Computed values

At the r2SCAN meta-GGA level, an In atom (bonded to 5 O; 2.94 Å from the defect) at an O vacancy (charge +2; the missing O was bonded to 3 In and 1 Zn; nearest metals In at 2.0 Å, Zn at 2.2 Å, In at 2.2 Å, In at 2.9 Å and Zn at 3.1 Å) in amorphous mixed oxide of indium, gallium and zinc in the atomic proportions 10:1:1 (remark: such values missed their lab check, which had only other elements; a learned potential made the glass; includes a lasting rearrangement of the glass) shows a C_Q(¹¹⁵In) of -197 MHz and an electric-field-gradient (EFG) asymmetry η of 0.60.